Computed values

## Si (Fd3̄m), indium on the silicon site at the undissociated screw dislocation, Burgers vector 1/2⟨110⟩, line along ⟨110⟩, core structure: glide set, reconstructed with a double period, one defect per 15.4 Å of line
r²SCAN results
remark: this method missed its lab check
dislocation binding energy for a Fermi level 0.21 eV above the valence band maximum, positive if attractive: 0.59 eV
dislocation binding energy for a Fermi level 0.57 eV above the valence band maximum, positive if attractive: 0.54 eV